DFT results

At the r²SCAN+U, at 300 K with vibrations level, NiGe(BO3)2 (space group R-3) shows a mean atomic volume at T = 300 K including lattice vibrations from r2SCAN with a Hubbard U correction of 8.68 Å3/atom.
At the r²SCAN+U, at 300 K with vibrations level, K2Fe4O7 (space group P-31m) shows a mean atomic volume at T = 300 K including lattice vibrations from r2SCAN with a Hubbard U correction of 12.56 Å3/atom.
According to r²SCAN+U, at 300 K with vibrations, Cs2PbMnF6 (space group Fm-3m) has a mean atomic volume at T = 300 K including lattice vibrations from r2SCAN with a Hubbard U correction of 19.35 Å3/atom.